Calculated properties

crystal, space group, system, functional, remark, ΔE_sub [eV]
In4Ga3As6Sb, Cm, "Sn substituting for As (site 2 of 6), 1 in 18", DFT (r2SCAN), -, 1.7
La2Ir3RhSi4, C222, "silicon-site arsenic (As_Si) (next to 4 Ir and 1 Si), 1/12 substitution", DFT (PBEsol), -, 0.7
Zr2PdAl3, P63/mmc, "palladium-site lithium (Li_Pd), 1/6 substitution", PET-OMAD-S (machine-learned potential), -, 2.0
La6SnBi, P4/mmm, "tin-site magnesium (Mg_Sn), 1/4 substitution", MACE-MPA-0 (machine-learned potential), -, 2.1
InGa5P4As2, C222, "arsenic-site selenium (Se_As), 1/4 substitution", hybrid DFT (HSE06), doubtful: it includes the strain energy of another functional's geometry, 0.9
RbYbO2, R-3m, "oxygen-site fluorine (F_O), 1/14 substitution", DFT (PBEsol), -, -2.0
Ca6YSe8, I4/mmm, "calcium-site cadmium (Cd_Ca), 1/12 substitution", DFT (PBEsol), -, 3.4
triclinic CuWO4, -, "copper-site titanium (Ti_Cu), 1/4 substitution", vdW-DF-C09, not the ground state; doubtful: it includes the strain energy of another functional's geometry, -8.2
BaIn2Ir4Sn4, I-42m, "tin-site lead (Pb_Sn), 1/12 substitution", DFT (LDA), doubtful: it includes the strain energy of another functional's geometry, 0.8
HfS2Cl2, -, "chlorine-site iodine (I_Cl) in a sheet, 1/12 substitution", hybrid DFT (HSE06), -, 1.1
D019 WIr3, P63/mmc, "Y substituting for W, 1 in 6", DFT (PBEsol), -, -0.4
YPd5Ga, P4/mmm, "Cd substituting for Ga, 1 in 4", DFT (PBEsol), -, 2.1
Cr3PdN, R-3m, "palladium-site copper (Cu_Pd), 1/7 substitution", DFT (r2SCAN), doubtful: it includes the strain energy of another functional's geometry, -1.1
Pt4S4Se3Te, Pm, "sulfur-site chlorine (Cl_S) (site 3 of 4), 1/8 substitution", r2SCAN+D3(BJ), -, 0.4
AuCuSn2, P3m1, "tin-site arsenic (As_Sn) (site 4 of 8), 1/24 substitution", DFT (r2SCAN), -, 0.5
Ag2Te2S, P-1, "Se substituting for Te (next to 3 Ag and 1 Te), 1 in 12", DFT (LDA), doubtful: it includes the strain energy of another functional's geometry, -0.1